Computed values

compound	space group	case	theory	remark	result
AuAlS2	I-42d	-	HSE06	without LO-TO splitting	highest optical phonon frequency at Γ 445 cm-1
Ti2Ag3	I4/mmm, No. 139	at 15 gigapascals	PBEsol	-	electronic density of states near the Fermi level (within about 0.2 eV) 0.954 states/eV per atom; electron spin polarization in an energy window around E_F -8.56 %; highest spin moment of any atom 0.418 Bohr magnetons
NaSbTe2	P1, No. 1	ordering with P1 symmetry, 58% of pairs unlike	r²SCAN	-	reciprocal of the direction-averaged inverse hole effective mass 0.825 m_0; relative energy vs. C2/c ordering 10.73 meV atom⁻¹
potassium hexafluorophosphate (KPF6)	R-3, No. 148	[0001], [11-20] shear strain component = +5.4%	GW (G0W0 from r²SCAN)	-	computed minimum vertical band gap 12.69 eV